monoclinic O2Zr, defect pair of a carbon-on-oxygen substitution and a chlorine-on-oxygen substitution, charge 0, spin 1/2, on the O site with 4 Zr at a mean 2.21 Å and the O site with 3 Zr at a mean 2.09 Å, about C1 symmetry, nucleus: Zr with 6 O at 2.09 to 2.23 Å, 1 C at 2.27 Å and 1 Cl at 3.24 Å, 2.27 Å from the atom with the most spin | PBEsol on HSE06 geometries (remark: this charge is never the stable one) | quadrupole coupling eQVzz/h of ⁹¹Zr 25.5 MHz | net spin on the atom (in its Voronoi cell) 0.009 electrons